Computed values

| Crystal | Space group | Theory | net magnetic moment μ [μB per atom] |
|---|---|---|---|
| tetragonal CaFeO2 | P-421m | HSE06 | 0.00 |
| NaCdPb | P4/nmm | GGA-PBE | 0.00 |
| orthorhombic TiO(OH)2 | Amm2 | r²SCAN+rVV10 | 0.00 |
| Tl4HgBr6 | Im-3m | r²SCAN+rVV10 | 0.00 |
| orthorhombic Rb2SiSb2 | Ibam | r²SCAN+rVV10 | 0.00 |
| ZrSnS3 | Pnma | HSE06+D3 | 0.00 |
| CsPbSb | Imm2 | r²SCAN | 0.00 |
| monoclinic Tl2MoO4 | C2 | r²SCAN+rVV10 | 0.00 |
| tetragonal KF3 | P4/mbm | r²SCAN | 0.00 |
| hexagonal TiRuP2 | P-6m2 | r²SCAN | 0.00 |
| NaZnPS4 | I-4 | r²SCAN+rVV10 | 0.00 |
| monoclinic NbWO2Cl4 | Cm | r²SCAN+rVV10 | 0.00 |
| trigonal Zr2NBr2 | P-3m1 | rev-vdW-DF2 | 0.00 |
| hexagonal Li5Ir2PdPt2 | P-6m2 | r²SCAN+rVV10 | 0.00 |
| trigonal LiBi6Te2 | P-3m1 | GGA-PBEsol | 0.00 |
| rhombohedral Li2HfWO6 | R3 | r²SCAN | 0.00 |